ordered ZnSe0.25S0.75 (P-43m), nickel interstitial defect, atomically ordered alloy | r²SCAN with HSE06 band edges (remark: a lower state may be missing; less sure for a partly filled d or f shell; the host's gap may be too narrow) | double donor level (2+/1+) above Ev 0.53 eV | double donor level (2+/1+) below Ec 2.51 eV | donor level (1+/0) above Ev 1.54 eV | donor level (1+/0) below Ec 1.50 eV
beta-Si3N4 (0001) (clean surface), C atom (in C4F5; bonded to F and 2 C, and to N of the surface) of reacted octafluorocyclobutane (split into C4F5 (on N and Si) and 3 × F (on Si)), surface coverage 0.67 nm⁻² | r²SCAN+rVV10 (remark: the surface is metastable, as it has a lower form; other products may be lower) | bonded C–F distance 1.36 angstrom | shortest C-C bond distance 1.54 angstrom | largest bonded C–C distance 1.59 angstrom | C(adsorbate)-N(surface) bond distance 1.43 angstrom | z coordinate relative to the highest non-hydrogen atom of the slab without adsorbate 1.1 angstrom